InGaZnO4 in the amorphous phase, In atom (neighbours O at 2.09, 2.15, 2.17, 2.17 and 2.20 Å; nearest metal Ga at 2.93 Å; 2.76 Å from the defect) at an O vacancy with one H 2.5 Å away (charge 0; as H on metal; the missing O was bonded to 2 In and 2 Zn; the metals nearest to the vacant site are In at 2.3 Å, Zn at 2.4 Å, Zn at 2.4 Å, In at 2.8 Å and Zn at 2.9 Å) by r²SCAN (remark: not checked against measurements; a learned potential made the glass; it may ionize in a larger cell; this method's Ga and In couplings were 30 to 70% too small in two measured radicals; the isotropic part lacks core polarization; this form is never the stable one in HSE06) → a_iso(¹¹⁵In) 234 MHz, smallest-magnitude eigenvalue of the In-115 hyperfine matrix 232 MHz, intermediate-magnitude principal value of the ¹¹⁵In hyperfine tensor 232 MHz, ¹¹⁵In hyperfine coupling tensor principal component (largest in magnitude) 239 MHz
amorphous In-Ga oxide (In:Ga = 3:1), In atom (neighbours O at 2.03, 2.09, 2.13 and 2.24 Å; nearest metal In at 2.90 Å; 2.02 Å from the defect) at an O vacancy with one H 3.4 Å away (charge 0; as H on metal; the missing O was bonded to 2 In and 1 Ga; the metals nearest to the vacant site are In at 2.0 Å, In at 2.1 Å, In at 3.4 Å, In at 3.5 Å and In at 3.7 Å) by LAK on r2SCAN geometries (remark: not checked against measurements; a learned potential made the glass; the isotropic part lacks core polarization; this form is never the stable one in HSE06) → a_iso(¹¹⁵In) 1433 MHz, smallest-magnitude eigenvalue of the In-115 hyperfine matrix 1362 MHz, intermediate-magnitude principal value of the ¹¹⁵In hyperfine tensor 1367 MHz, ¹¹⁵In hyperfine coupling tensor principal component (largest in magnitude) 1570 MHz
amorphous In-Ga-Zn oxide (In:Ga:Zn = 4:2:3), metal with the most spin at an O vacancy holding one H (charge 0; with one electron trapped on metals) by LAK on r2SCAN geometries (remark: not checked against measurements; a learned potential made the glass; the isotropic part lacks core polarization; such forms are almost never the stable ones; most sites may ionize in a larger cell; some sites have a separate and much higher structure than the next lower charge's) → mean ¹¹⁵In Fermi-contact coupling over 8 sites that are In 4058 MHz, isotropic hyperfine coupling constant (hfcc) of indium-115, minimum for the 8 sites in which that atom is indium 2249 MHz, A_iso(¹¹⁵In) (max. of 8 sites where that metal is In) 7033 MHz, 1σ dispersion of A_iso(¹¹⁵In) among 8 sites where that is In 1752 MHz, mean isotropic hyperfine coupling constant of ¹¹⁵In over the 3 sites bonded to 3 O 5181 MHz, mean isotropic hyperfine coupling constant of ¹¹⁵In over the 3 sites bonded to 4 O 3851 MHz
amorphous In-Ga-Zn oxide (In:Ga:Zn = 1:2:1), In atom (neighbours O at 2.12, 2.12, 2.15 and 2.23 Å; H at 2.29 Å; nearest metal Ga at 3.10 Å; 2.07 Å from the defect) with the most spin in its sphere at an O vacancy holding one H (charge 0; as H on metal; the missing O was bonded to 2 In and 1 Ga; nearest metals Ga at 2.0 Å, In at 2.1 Å, In at 2.2 Å, In at 3.2 Å and Zn at 3.3 Å) by HSE06 on r2SCAN geometries (remark: not checked against measurements; a learned potential made the glass; it may ionize in a larger cell; this method's Ga and In couplings were 30 to 70% too small in two measured radicals; the isotropic part lacks core polarization; this form is never the stable one in HSE06) → a_iso(¹¹⁵In) 3993 MHz, smallest-magnitude eigenvalue of the In-115 hyperfine matrix 3933 MHz, intermediate-magnitude principal value of the ¹¹⁵In hyperfine tensor 3938 MHz, ¹¹⁵In hyperfine coupling tensor principal component (largest in magnitude) 4107 MHz
amorphous In-Ga-Zn oxide (In:Ga:Zn = 10:1:1), In atom (neighbours O at 2.06, 2.07, 2.20 and 2.24 Å; nearest metal In at 2.98 Å; 1.99 Å from the defect) at an O vacancy holding one H (charge 0; as H on metal; the missing O was bonded to 4 In; nearest metals In at 1.9 Å, In at 2.0 Å, In at 2.5 Å, In at 2.9 Å and In at 4.1 Å) by r²SCAN (remark: not checked against measurements; a learned potential made the glass; it may ionize in a larger cell; this method's Ga and In couplings were 30 to 70% too small in two measured radicals; the isotropic part lacks core polarization; this form is never the stable one in HSE06) → a_iso(¹¹⁵In) 1664 MHz, smallest-magnitude eigenvalue of the In-115 hyperfine matrix 1610 MHz, intermediate-magnitude principal value of the ¹¹⁵In hyperfine tensor 1620 MHz, ¹¹⁵In hyperfine coupling tensor principal component (largest in magnitude) 1761 MHz
amorphous oxide of In and Zn in the atomic ratio 5:1, In atom (neighbours O at 2.08, 2.09, 2.13 and 2.17 Å; H at 2.24 Å; nearest metal Zn at 3.12 Å; 2.11 Å from the defect) at an O vacancy with one H 2.3 Å away (charge 0; as H on metal; the missing O was bonded to 3 In; the metals nearest to the vacant site are In at 1.9 Å, In at 2.1 Å, In at 2.2 Å, In at 2.9 Å and In at 3.3 Å) by LAK on r2SCAN geometries (remark: not checked against measurements; a learned potential made the glass; it may ionize in a larger cell; the isotropic part lacks core polarization; this form is never the stable one in HSE06) → a_iso(¹¹⁵In) 1068 MHz, smallest-magnitude eigenvalue of the In-115 hyperfine matrix 1019 MHz, intermediate-magnitude principal value of the ¹¹⁵In hyperfine tensor 1021 MHz, ¹¹⁵In hyperfine coupling tensor principal component (largest in magnitude) 1163 MHz